DFT results

Task: estimate the ωB97X-D3(BJ) result for the gas-phase adduct of Al(OH)2Cl with H2O preceding protonolysis to Al(OH)3 and HCl (S = 0).
Answer: entropy relative to the separated reactants at 298 K and 1 bar -134.3 J/(mol K) and Hirshfeld charge of the first reactant fragment -0.28 e

Task: estimate the ωB97X-D3(BJ) result for the reactant complex of the gas-phase abstraction Rh(EtCp)(CO)2 + H → Rh(cyclo[C(CH2CH2)CHCHCHCH])(CO)2 + H2 (doublet).
Answer: entropy relative to the separated reactants at 298 K and 1 bar -86.4 J/(mol K), Rh–H distance for the extra bond between the two reactants 1.56 angstrom, Rh–H Mayer BO (additional inter-reactant bond) 0.85, Hirshfeld charge of the first reactant fragment 0.08 e and summed atomic spin populations Σρ_spin of the reactant 1 fragment 1.00

Task: estimate the ωB97X-D3(BJ) result for the reactant complex of the gas-phase protolysis Ta((CH3)3CN)(N(CH3)2)3 + (CH3)3CNH2 → Ta((CH3)3CNH)((CH3)3CN)(N(CH3)2)2 + HN(CH3)2 (singlet).
Answer: entropy relative to the separated reactants at 298 K and 1 bar -186.2 J/(mol K) and Hirshfeld charge of the first reactant fragment -0.22 e

Q: What does ωB97X-D3(BJ) give for the reactant complex of the gas-phase oxidative addition Ru(cod)(CO)2 + SiH2Cl2 → Ru(SiH2Cl)(cod)Cl(CO)2 (singlet; cod: 1,5-cyclooctadiene)?
A: The entropy relative to the separated reactants at 298 K and 1 bar is -182.6 J/(mol K) and the Hirshfeld charge of the first reactant fragment is -0.04 e.

Task: estimate the ωB97X-D3(BJ) result for the reactant complex of the gas-phase oxidative addition Cu(acac) + CH3CH2I → Cu(C2H5)(acac)I (singlet; acac: acetylacetonate).
Answer: entropy relative to the separated reactants at 298 K and 1 bar -152.1 J/(mol K) and Hirshfeld charge of the first reactant fragment -0.17 e

Task: estimate the ωB97X-D3(BJ) result for the reactant complex of the gas-phase abstraction Ni(tmeda)Cl2 + OH → Ni(CH3N(CH2)CH2CH2N(CH3)CH3)Cl2 + H2O (doublet; tmeda: tetramethylethylenediamine) (remark: spin-contaminated).
Answer: entropy relative to the separated reactants at 298 K and 1 bar -176.5 J/(mol K), Ni–O distance for the extra bond between the two reactants 1.81 angstrom, Ni–O Mayer BO (additional inter-reactant bond) 0.91, Hirshfeld charge of the first reactant fragment 0.22 e and summed atomic spin populations Σρ_spin of the reactant 1 fragment 1.04

Task: estimate the ωB97X-D3(BJ) result for the reactant complex of the gas-phase reaction Mo(MeCp)(CO)(NO) + Si(OH)3(Si(OH)3) → Mo(Si(OH)3)2(MeCp)(CO)(NO) (singlet; second reactant: a molecular model of an oxygen vacancy, which is an Si-Si bond; surface modeled: silica).
Answer: entropy relative to the separated reactants at 298 K and 1 bar -214.2 J/(mol K), Mo–O distance for the extra bond between the two reactants 2.22 angstrom, Mo–O Mayer BO (additional inter-reactant bond) 0.29 and Hirshfeld charge of the first reactant fragment -0.08 e

Task: estimate the ωB97X-D3(BJ) result for the reactant complex of the gas-phase ligand exchange Co(tmeda)Cl2 + AlH(CH3)2 → CoH(tmeda)Cl + Al(CH3)2Cl (quartet; tmeda: tetramethylethylenediamine).
Answer: entropy relative to the separated reactants at 298 K and 1 bar -180.6 J/(mol K), Hirshfeld charge of the first reactant fragment 0.32 e and summed atomic spin populations Σρ_spin of the reactant 1 fragment 2.99